With MVS, we obtain for a neutral native Hf interstitial (Hf(i)) in lanthanum hafnium rhodium germanide La2HfRh4Ge3 in P-4m2, No. 115 (periodic cell with 30 atoms) a density of states within about 0.4 eV of the Fermi level of 0.564 states/eV per atom.
With DFT-LDA, we obtain for Co incorporated on the Fe sublattice (CoFe) (12-fold site) in iron gallium phosphide Fe5GaP in P4/mmm, No. 123 (1-in-20 replacement) a density of states within about 0.4 eV of the Fermi level of 1.018 states/eV per atom, a spin polarisation near the Fermi level of -63.62 %, a net spin moment of the cell of 38.54 μB and a largest spin moment on one atom of 2.259 μB.
Calculations on ordered Nb4B2SnSe0.5S0.5 in Imm2, No. 44 with DFT (PBEsol) yield an energy of mixing from Nb4B2SnS and Nb4B2SnSe in the P-6m2 structure of 3.984 meV/atom.
With r2SCAN meta-GGA, we obtain for Co incorporated on the Pd sublattice (CoPd) in intermetallic MnFe5Pd2 in Cmmm, No. 65 (1-in-8 replacement) a density of states within about 0.4 eV of the Fermi level of 0.634 states/eV per atom, a spin polarisation near the Fermi level of -57.53 %, a net spin moment of the cell of 77.53 μB and a largest spin moment on one atom of 3.833 μB.